Simulation summary

Within HSE06+SOC, holes in Ag1 Bi1 O2 (P21/m) is found to have a thermoelectric power (TEP) at 300 K with doping of 1e+18 per cubic centimetre of 640 μV/K, a thermoelectric power (TEP) at 300 K with doping of 1e+19 per cubic centimetre of 443 μV/K, a thermoelectric power (TEP) at 300 K with doping of 1e+20 per cubic centimetre of 255 μV/K and a thermoelectric power (TEP) at 300 K with doping of 1e+21 per cubic centimetre of 110 μV/K. Within r2SCAN+rVV10, Rb2NaAlAs2 (Ibam) is found to have a Rb-projected ⟨ω_ph⟩ of 73 cm^-1, a Na-projected ⟨ω_ph⟩ of 177 cm^-1, an Al-projected ⟨ω_ph⟩ of 268 cm^-1 and an As-projected ⟨ω_ph⟩ of 135 cm^-1.